{"compound": "cubic caesium calcium bromide", "system": "+1% uniaxial strain along [001]", "method": "AM05", "E_strained − E_unstrained [meV/atom]": 0.425, "axial stress under uniaxial loading (tensile positive) [GPa]": 0.379}
{"compound": "ordered Si0.5Sn0.5", "space_group": "#186", "system": "-0.5% biaxial strain in the (0001) plane", "method": "r2SCAN+D3(BJ)+SOC", "E_strained − E_unstrained [meV/atom]": 0.662, "direction-averaged in-plane stress σ_ip (positive for tension) [GPa]": -0.796}
{"compound": "CaO2 (calcium dioxide)", "space_group": "#33", "system": "-1% biaxial strain in the (001) plane", "method": "PBEsol", "E_strained − E_unstrained [meV/atom]": 1.278, "direction-averaged in-plane stress σ_ip (positive for tension) [GPa]": -1.688}
{"compound": "Si6CSn2Ge3", "space_group": "#5", "system": "+1.6% biaxial strain in the (001) plane", "method": "PBEsol", "E_strained − E_unstrained [meV/atom]": 5.204, "direction-averaged in-plane stress σ_ip (positive for tension) [GPa]": 2.502}
{"compound": "CdHg3STe3", "space_group": "#38", "system": "-0.8% biaxial strain in the (001) plane", "method": "HISS", "remark": "doubtful: the k-mesh, or the interpolation on it, may be too coarse", "E_strained − E_unstrained [meV/atom]": 0.798, "direction-averaged in-plane stress σ_ip (positive for tension) [GPa]": -0.453}
{"compound": "Al4P2AsSb", "space_group": "#38", "system": "-1.5% biaxial strain in the (001) plane", "method": "rSCAN", "E_strained − E_unstrained [meV/atom]": 4.074, "direction-averaged in-plane stress σ_ip (positive for tension) [GPa]": -1.889}
{"compound": "wurtzite GaN", "space_group": "P63mc", "system": "-1% biaxial strain in the (10-10) plane", "method": "r²SCAN", "E_strained − E_unstrained [meV/atom]": 2.978, "direction-averaged in-plane stress σ_ip (positive for tension) [GPa]": -4.035}
{"compound": "B3PAsSb", "space_group": "#156", "system": "-2.25% biaxial strain in the (0001) plane, other dimensions held", "method": "PBEsol", "E_strained − E_unstrained [meV/atom]": 16.82, "direction-averaged in-plane stress σ_ip (positive for tension) [GPa]": -8.740}
{"compound": "Ra2LaSbO6", "space_group": "R-3", "system": "+1.5% uniaxial strain along [11-20], other dimensions held", "method": "PBEsol", "E_strained − E_unstrained [meV/atom]": 2.265, "axial stress under uniaxial loading (tensile positive) [GPa]": 2.891}
{"compound": "Sn3Pt2S8Se2", "space_group": "#156", "system": "-0.5% uniaxial strain along [11-20]", "method": "r2SCAN+rVV10+SOC", "E_strained − E_unstrained [meV/atom]": 0.232, "axial stress under uniaxial loading (tensile positive) [GPa]": -0.683}
{"compound": "SrCaZn2Cl8", "space_group": "I-4", "system": "+3.6% shear strain between [001] and [110]", "method": "MACE-MPA-0+D3(BJ) (machine-learned potential)", "E_strained − E_unstrained [meV/atom]": 1.049, "shear stress τ [GPa]": 0.380}
{"compound": "BaAu2O4", "space_group": "#88", "system": "-1.2% uniaxial strain along [001]", "method": "PET-OMAD-S+D3(BJ) (machine-learned potential)", "E_strained − E_unstrained [meV/atom]": 1.086, "axial stress under uniaxial loading (tensile positive) [GPa]": -1.910}
{"compound": "CuIn2AsSe2", "space_group": "I-4m2", "system": "+3% biaxial strain in the (001) plane, other dimensions held", "method": "r²SCAN", "E_strained − E_unstrained [meV/atom]": 17.79, "direction-averaged in-plane stress σ_ip (positive for tension) [GPa]": 3.425}
{"compound": "ordered Ga0.5Al0.5N", "space_group": "#160", "system": "-1% biaxial strain in the (10-10) plane", "method": "PET-OMat-S (machine-learned potential)", "E_strained − E_unstrained [meV/atom]": 2.745, "direction-averaged in-plane stress σ_ip (positive for tension) [GPa]": -3.965}
{"compound": "2H-copper(I) aluminate", "system": "-4.5% uniaxial strain along [1-100], other dimensions held", "method": "MS-B86bl", "E_strained − E_unstrained [meV/atom]": 21.71, "axial stress under uniaxial loading (tensile positive) [GPa]": -15.20}
{"compound": "CsRbAl2S4", "space_group": "#5", "system": "-1% uniaxial strain along [010]", "method": "MS0", "E_strained − E_unstrained [meV/atom]": 0.226, "axial stress under uniaxial loading (tensile positive) [GPa]": -0.195}
{"compound": "AgAlS2 (silver aluminum disulfide)", "space_group": "#156", "system": "-1.6% biaxial strain in the (11-20) plane", "method": "WC", "E_strained − E_unstrained [meV/atom]": 5.334, "direction-averaged in-plane stress σ_ip (positive for tension) [GPa]": -2.957}
{"compound": "HgPtCl6", "space_group": "#12", "system": "-3% uniaxial strain along [001]", "method": "vdW-DF", "E_strained − E_unstrained [meV/atom]": 2.020, "axial stress under uniaxial loading (tensile positive) [GPa]": -0.813}
{"compound": "Ca2InSbO6", "space_group": "#12", "system": "+0.8% biaxial strain in the (100) plane", "method": "optPBE-vdW", "E_strained − E_unstrained [meV/atom]": 1.274, "direction-averaged in-plane stress σ_ip (positive for tension) [GPa]": 2.134}
{"compound": "PbSn", "space_group": "#166", "system": "-2% uniaxial strain along [1-100]", "method": "PET-OMat-S (machine-learned potential)", "E_strained − E_unstrained [meV/atom]": 1.521, "axial stress under uniaxial loading (tensile positive) [GPa]": -0.634}
{"compound": "wurtzite cadmium(II) sulfide", "space_group": "#186", "system": "+1.5% uniaxial strain along [1-100]", "method": "rSCAN", "E_strained − E_unstrained [meV/atom]": 0.868, "axial stress under uniaxial loading (tensile positive) [GPa]": 0.754}
{"compound": "YNbSe4", "space_group": "#15", "system": "+2% biaxial strain in the (010) plane", "method": "r²SCAN", "E_strained − E_unstrained [meV/atom]": 7.706, "direction-averaged in-plane stress σ_ip (positive for tension) [GPa]": 2.439}
{"compound": "GaAl3P2Sb2", "space_group": "#115", "system": "+2% uniaxial strain along [001]", "method": "rev-vdW-DF2", "E_strained − E_unstrained [meV/atom]": 2.037, "axial stress under uniaxial loading (tensile positive) [GPa]": 1.315}
{"compound": "ScInGa2N4", "space_group": "#166", "system": "-1.2% biaxial strain in the (0001) plane", "method": "PBEsol", "E_strained − E_unstrained [meV/atom]": 4.863, "direction-averaged in-plane stress σ_ip (positive for tension) [GPa]": -6.106}